According to PBEsol, the Pd monomer at an A step (square microfacet) on Ir(111) (remark: the same calculation in r2SCAN+rVV10 missed its lab check on metal adatoms) has an adsorption energy of the adatom attached to the step from the lower terrace, free-atom reference (negative = bound) of -4.996 eV.
At the LDA level, single layer SnGeS2 of SnS type (upper: Ge and S, lower: Sn and S) (undistorted form, lattice and atoms fully relaxed) (remark: not checked against measurements) shows an energy relative to the polar phase of 51.78 meV per 4-atom cell.
According to TASK on r2SCAN geometries, heavily germanium-doped AlAs (F-43m, 1.4×10²¹ dopant atoms/cm³ on 6.25% of the aluminum sites) (periodically repeated neutral dopants, lattice constants fixed at the undoped r2SCAN values, no SOC) (remark: not checked against measurements; other states lie between the host-like edges) has a calculated doped-supercell band gap (filled to empty bands, sampled k-points) of 0.086 eV.
According to r2SCAN, an As vacancy near the interface of pseudomorphic Al0.25Ga0.75As on GaAs(001) (2.1 Å into the Al0.25Ga0.75As from interface 1, at a site bonded to 1 Al + 3 Ga) (remark: one site in one model; the same calculation in HSE06 missed its lab check) has a U_eff (q = +2) of -0.23 eV and a U_eff (q = +1) of 0.86 eV.
At the rev-vdW-DF2 level, the band of the antisymmetric deformation of CH3 bonded to Sn (4 modes per cell) at the reacting site after the step O-SnMe3* + H2O → O-SnMe2(OH)* + CH4 (earlier: SnMe4 binds at O-H and loses Me as CH4) on amorphous InGaZnO4 with 6.9 OH per nm² (1.2 nm² cell) (remark: not checked against measurements; one small patch, and a learned potential made the glass; the product may have lower forms) shows an IR intensity per cell with the field normal to the surface of 3.2 km/mol.
At the HSE06 level, the Cl-for-O substitution in amorphous Ga-Zn oxide with 2 Ga to every 1 Zn (at the oxygen site bound to gallium at 1.83 and 1.84 Å and to zinc at 2.02 Å before defect formation) (remark: a learned potential made the glass; not checked against measurements; one site in one model; one of its charges may have a lower form; includes a lasting rearrangement of the glass) shows a transition level (+1/-1) below E_c of -0.16 eV.
According to rev-vdW-DF2, SiH2I2* dissociation into SiHI2* and H* on Si-terminated Mo3Si(110) with 17.0 preadsorbed O atoms per nm² (surface cell area 1.35 nm²) (remark: this method missed its lab check on clean surfaces' barriers; the layer has a lower arrangement that the search missed; the barrier may be too high, as the path starts above the reactants' lowest state; the saddle has no imaginary mode on a rigid slab; the surface itself rearranges; counts from the reactant's rearranged layer; the top may be too high, as its layer is in a higher form than the reactant's; the search may have missed a lower arrangement of the layer; may include a further rebuilding of the surface; any barrier to entering the layer is left out; the saddle is mainly another motion than the bond's breaking) has an apparent activation energy relative to the gas-phase reactant of 0.06 eV.
According to ωB97X-D3(BJ), the gas-phase reaction between Ta(CH3)3Cl2 and SiHCl yielding the insertion product Ta(SiHClCH3)(CH3)2Cl2 has a bond length r(Ta–C) (reactant 1, reacting bond) of 2.14 Å, a first-reactant Mayer bond order for the Ta–C bond that undergoes reaction of 1.10 and a Hirshfeld charge of Ta in the first reactant of 0.68 e.
According to DD-PBE0 on HSE06 geometries, Ti on Mg's site next to a vacancy of Mg in MgO in Fm-3m (charge -2, spin 1, about C2v symmetry, nucleus: Ti with 6 O at 2.09 to 2.21 Å, part of the defect and with the most spin) (remark: transition-metal guests' couplings missed their lab check; much of the isotropic part may be the PAW potential's error; the orbital term is left out, and may be large) has an isotropic hyperfine parameter a for ⁴⁷Ti of 41.2 MHz.
At the HISS level, C on Al's site next to a vacancy of O in α-Al2O3 in R-3c (net spin 2 μB at charge -1 and 1 μB at charge -2) (remark: the same atoms are lower as another defect; it has rearranged away from the named sites; such values missed their lab check) shows a vertical optical emission energy, conduction band to defect, charge -1 before capture of 2.23 eV, a vertical photoionisation energy for electron release from charge state -2 of 6.03 eV, an E_em for hole capture at q = -2 (vertical, if radiative) of 3.42 eV and a Franck-Condon photoionization energy for hole release from charge -1 of 7.21 eV.
According to rev-vdW-DF2//r2SCAN+rVV10, the removal of one surface atom as CBr4(g) on H-covered 4H-SiC(0001) face (H:Si = 1:1 in the top layer) after 6.1 H per nm² are replaced by Br (0.98 nm² surface cell) (remark: not checked against measurements; an upper bound; on the hexagonally stacked one of this polytype's two terraces) has an E_removal (easiest site found, any ligands from the surface) of 13.66 eV.
At the rev-vdW-DF2 level, Mo(100) with C at the transition state for inward diffusion (carbon coverage 1.3 nm⁻², connecting the most favorable sites at most 2.15 Å and 2.15–4.3 Å beneath the surface) shows a vertical position of C above the clean surface's outermost atoms of -3.82 Å, a closest carbon–molybdenum contact distance of 1.99 Å and a Bader charge of the carbon atom of -1.24 e.
According to PBEsol, Ti substituted on the Co sublattice at the Si-terminated CoSi2(111) ‖ N-terminated WC-type TaN(0001) coincidence interface (solute coverage 1 atom per 0.86 nm², 7:12 coincidence cell, 10.9° rotation, TaN strained -2.2% and -2.2%) (remark: the same calculation in r2SCAN missed its lab check; an idealized interface, with no sites tried inside the TaN; a lower structure may exist; the clean interface may be only metastable; the conductor would break within itself first; the fracture surfaces are metastable) has a change in Griffith work of interfacial separation per solute atom (Rice-Wang, negative if embrittling), solute on the TaN fracture surface of -1.12 eV.
At the PBEsol ΔSCF on r2SCAN geometries level, an O atom (bonded to 3 Al at 1.75 to 1.80 Å; 2.6 Å from the defect's centre; 4.3 Å into the amorphous Al2O3 from the electrode's outer plane) at interstitial F (2.0 Å into the amorphous Al2O3 from the electrode's outer plane) in a stack of a-Al2O3 between two TaN(001) contacts (4.8 extra O/nm²) (remark: atoms' shifts narrowly missed their lab check; one small model of the interface; the stack has a lower, rebuilt form; the oxide's binding energies are probably too high) shows an O 1s BE (vs. E_F, calibrated to one measured line) of 532.70 eV.
At the r2SCAN on HSE06 geometries level, a nearest-neighbor La_Hf–W_Hf pair in monoclinic hafnia in P21/c, #14 (charge +2, spin 1/2, about C1 symmetry, nucleus: O with 3 Hf at 2.04 to 2.14 Å, 2.83 Å from the atom with the most spin) shows a spin density integrated over the atom's Voronoi cell of 0.020 electrons.
At the r2SCAN+rVV10//rev-vdW-DF2 level, Rh(hfac)(CO)2(ads) → Rh(CF3C(O)CC(CF3)O)(CO)2(ads) + H(ads) on Rh(211) bearing 5.6 O atoms per square nanometre (1.78 nm² cell, hfac: hexafluoroacetylacetonate) (remark: the same calculation in rev-vdW-DF2 missed its lab check on clean surfaces' barriers; the slab's lower magnetic state isn't used; it binds differently on the clean surface) shows an E_TS(covered) − E_TS(clean), both relative to the gas phase of 2.07 eV.